## CuZnGaSe<sub>3</sub> in Cm, no. 8, (010) face, 7.9 Å thick
LDA results
remark: doubtful: it includes the strain energy of another functional's geometry
E<sub>surf</sub>: 0.55 J/m²

## NiAgCu<sub>2</sub>In<sub>2</sub> in P3m1, no. 156, (11-20) face, 8.8 Å thick
HSE06 results
remark: doubtful: it includes the strain energy of another functional's geometry
E<sub>surf</sub>: 0.96 J/m²

## CsGeBiBr<sub>6</sub> in P312, no. 149, (11-20) face, 7.3 Å thick
HSE06 results
remark: doubtful: it includes the strain energy of another functional's geometry
E<sub>surf</sub>: 0.06 J/m²

## SrO<sub>2</sub> in Immm, no. 71, (100) face, 10.5 Å thick
r2SCAN+D3(BJ)-ATM results
E<sub>surf</sub>: 1.00 J/m²

## Fe<sub>2</sub>Al<sub>3</sub> in I4/mmm, no. 139, (001) face, 7.1 Å thick
r2SCAN results
E<sub>surf</sub>: 1.29 J/m²

## BaCa<sub>2</sub>P<sub>2</sub> in P-3m1, no. 164, (10-11) face, 14.5 Å thick
r2SCAN results
E<sub>surf</sub>: 0.51 J/m²

## SnGe<sub>4</sub>S<sub>3</sub>Te<sub>2</sub> in R3m, no. 160, (11-20) face, 8.1 Å thick
r2SCAN results
remark: doubtful: it includes the strain energy of another functional's geometry
E<sub>surf</sub>: 0.11 J/m²

## Ca<sub>3</sub>STe<sub>2</sub> in P6<sub>3</sub>/mmc, no. 194, (10-10) face, 7.3 Å thick
PBEsol results
remark: doubtful: the cells may differ in a second way, such as a distortion that only some of them made, so their differences needn't come from the stated change
E<sub>surf</sub>: 0.82 J/m²

## SrCoGe<sub>2</sub> in R-3m, no. 166, (11-20) face, 8.0 Å thick
r2SCAN results
remark: doubtful
E<sub>surf</sub>: 0.87 J/m²

## FeCo<sub>4</sub>Ni in P3m1, no. 156, (11-20) face, 7.4 Å thick
PBEsol results
E<sub>surf</sub>: 2.83 J/m²

## LuAu<sub>3</sub> in Pmmn, no. 59, (100) face, 4.9 Å thick
SevenNet-0 (machine-learned potential) results
E<sub>surf</sub>: 0.74 J/m²

## CdHgSSe in P3m1, no. 156, (11-20) face, 6.3 Å thick
LDA results
remark: doubtful: it includes the strain energy of another functional's geometry
E<sub>surf</sub>: 0.37 J/m²

## RbCuO<sub>2</sub> in C2/c, no. 15, (100) face, 6.4 Å thick
r2SCAN results
E<sub>surf</sub>: 0.29 J/m²

## Ti<sub>2</sub>V<sub>2</sub>Mn in I4/mmm, no. 139, (101) face, 11.8 Å thick
optPBE-vdW results
remark: doubtful: it includes the strain energy of another functional's geometry
E<sub>surf</sub>: 2.44 J/m²

## BaCuSi in P2<sub>1</sub>3, no. 198, (001) face, 6.5 Å thick
PBEsol results
E<sub>surf</sub>: 0.83 J/m²

## RhAs in Pnma, (100) surface, 14.1 Å film
r2SCAN+rVV10 results
remark: doubtful: it includes the strain energy of another functional's geometry
E<sub>surf</sub>: 1.87 J/m²

## V<sub>5</sub>Au in Cmmm, no. 65, (100) face, 4.4 Å thick
HSE06 results
remark: doubtful: it includes the strain energy of another functional's geometry
E<sub>surf</sub>: 2.34 J/m²

## Mo<sub>2</sub>AsS<sub>2</sub> in P2<sub>1</sub>/m, no. 11, (110) face, 11.2 Å thick
HSE06 results
remark: doubtful: it includes the strain energy of another functional's geometry
E<sub>surf</sub>: 1.74 J/m²

## Au3InSb2 in I4/mmm, (100) surface, 5.9 Å film
r2SCAN results
E<sub>surf</sub>: 0.64 J/m²

## RhPt2Sn4 in R-3m, (10-11) surface, 7.2 Å film
mBEEF results
remark: doubtful: it includes the strain energy of another functional's geometry
E<sub>surf</sub>: 0.88 J/m²

## MoPt<sub>2</sub> in Immm, no. 71, (100) face, 9.6 Å thick
vdW-DF3-opt1 results
remark: doubtful: it includes the strain energy of another functional's geometry
E<sub>surf</sub>: 2.69 J/m²

## Fe<sub>2</sub>CoNi<sub>3</sub> in P-3m1, no. 164, (11-20) face, 3.7 Å thick
PBEsol+SOC results
E<sub>surf</sub>: 2.64 J/m²

## YF3 in P-3c1, (0001) surface, 6.9 Å film
HSE06 results
E<sub>surf</sub>: 0.52 J/m²

## Tl<sub>2</sub>ZnSiTe<sub>4</sub> in I-42m, no. 121, (100) face, 16.7 Å thick
r2SCAN+SOC results
remark: doubtful: it includes the strain energy of another functional's geometry
E<sub>surf</sub>: 0.18 J/m²